First-principles data

According to r2SCAN meta-GGA, polar orthorhombic (Pca21) HfO2 with In on 6.25% of the cation sites and compensating vacancies on 1.56% of the O sites (unstressed, a single quasi-random Hf30In2O63 supercell, uniform P reversal in which polar and spacer layers trade places) (remark: not checked against measurements; another path to the same state is lower) has a ΔEsw (switching barrier) of 68.1 meV per formula unit. At the r²SCAN+rVV10 level, w-AlN with Be at 6.25% of the metal sites and charge-balancing vacancies at 2.08% of the N sites (zero stress, one Al45Be3N47 SQS supercell, coherent switching path through the planar layered-hexagonal structure) (remark: not checked against measurements) shows a ΔEsw (switching barrier) of 185.9 meV per formula unit, an energy difference between the reversed and initial states at fixed dopant positions of -0.6 meV per formula unit and a half of the polarisation reversal 2P_s along the c-axis of 130.2 μC/cm2. According to r²SCAN+rVV10, w-Al0.67Sc0.33N:Ga with Ga at 50% of cation sites (zero stress, one Ga24Sc16Al8N48 SQS supercell, coherent switching path through the planar layered-hexagonal structure) (remark: not checked against measurements) has a ΔEsw (switching barrier) of 182.2 meV per formula unit and an energy difference between the reversed and initial states at fixed dopant positions of 0.7 meV per formula unit. According to DFT-LDA, Zn and Si co-doped wurtzite AlN (16.7% and 16.7% of cation sites, respectively) (unstressed, one Al32Zn8Si8N48 SQS, +P to −P along the lowest unconstrained path located, 48 f.u. switched) (remark: not checked against measurements) has a ΔEsw (switching barrier) of 93.7 meV per formula unit. According to DFT-LDA, polar orthorhombic (Pca21) HfO2 with Mg on 3.12% of the cation sites and compensating vacancies on 1.56% of the O sites ((001) film at -1% biaxial strain, one quasi-random Hf31MgO63 cell, uniform polarization reversal with the polar and spacer layers swapping roles) (remark: not checked against measurements) has a ΔEsw (switching barrier) of 73.6 meV per formula unit, an energy difference between the reversed and initial states at fixed dopant positions of 23.6 meV per formula unit and a half of the polarisation reversal 2P_s along the c-axis of 56.2 μC/cm2. According to GGA-PBEsol, polar orthorhombic (Pca21) Hf0.5Zr0.5O2 with Ba on 3.12% of the cation sites and compensating vacancies on 1.56% of the O sites (stress-free, one quasi-random Zr16Hf15BaO63 cell, uniform polarization reversal with the polar and spacer layers swapping roles) (remark: not checked against measurements) has a ΔEsw (switching barrier) of 60.3 meV per formula unit, an energy difference between the reversed and initial states at fixed dopant positions of 25.5 meV per formula unit and a half of the polarisation reversal 2P_s along the c-axis of 49.2 μC/cm2. At the r²SCAN+rVV10 level, ZrO2:(Nb,N) in the polar Pca2₁ phase, 3.12% cation-site Nb and 1.56% anion-site N (zero stress, one Zr31NbO63N SQS supercell, coherent switching, oxygen moving across the cation planes, Pbcm pathway) (remark: not checked against measurements) shows a ΔEsw (switching barrier) of 127.4 meV per formula unit, an energy difference between the reversed and initial states at fixed dopant positions of 4.6 meV per formula unit and a half of the polarisation reversal 2P_s along the c-axis of 66.1 μC/cm2. At the DFT-LDA level, polar orthorhombic (Pca21) ZrO2 with Ti on 6.25% of the cation sites ((001) epitaxial film, biaxial strain of -3%, alloy modelled by one Zr30Ti2O64 SQS, spatially uniform switching by oxygen transit through the metal planes, via Pbcm) (remark: not checked against measurements) shows a ΔEsw (switching barrier) of 81.9 meV per formula unit, an energy difference between the reversed and initial states at fixed dopant positions of 0.2 meV per formula unit and a half of the polarisation reversal 2P_s along the c-axis of 64.8 μC/cm2. At the GGA-PBEsol level, Zn and Zr co-doped wurtzite AlN (4.17% and 4.17% of cation sites, respectively) (zero stress, one Al44Zn2Zr2N48 SQS supercell, coherent switching path through the planar layered-hexagonal structure) (remark: not checked against measurements) shows a ΔEsw (switching barrier) of 175.6 meV per formula unit, an energy difference between the reversed and initial states at fixed dopant positions of 2.7 meV per formula unit and a half of the polarisation reversal 2P_s along the c-axis of 130.0 μC/cm2. At the GGA-PBEsol level, polar orthorhombic (Pca21) ZrO2 with Gd on 12.5% of the cation sites, Ti on 6.25% of the cation sites and compensating vacancies on 3.12% of the O sites (stress-free, one quasi-random Zr26Gd4Ti2O62 cell, uniform polarization reversal with oxygen crossing the cation planes, through Pbcm) (remark: not checked against measurements; the polar phase is strongly distorted) shows a ΔEsw (switching barrier) of 129.3 meV per formula unit, an energy difference between the reversed and initial states at fixed dopant positions of 40.2 meV per formula unit and a half of the polarisation reversal 2P_s along the c-axis of 69.7 μC/cm2. At the r2SCAN meta-GGA level, w-AlN:La with La at 16.7% of cation sites ((0001) layer under equibiaxial strain of -3%, one Al40La8N48 special quasi-random cell, domain-wall-free polarity inversion through the h-BN-like layered structure) (remark: not checked against measurements) shows a ΔEsw (switching barrier) of 482.9 meV per formula unit, an energy difference between the reversed and initial states at fixed dopant positions of 10.7 meV per formula unit and a half of the polarisation reversal 2P_s along the c-axis of 135.4 μC/cm2. At the DFT-LDA level, polar orthorhombic (Pca21) ZrO2 ((001) film at -1% biaxial strain, uniform polarization reversal through the tetragonal structure) (remark: not checked against measurements) shows a ΔEsw (switching barrier) of 40.1 meV per formula unit and a half of the polarisation reversal 2P_s along the c-axis of 59.2 μC/cm2.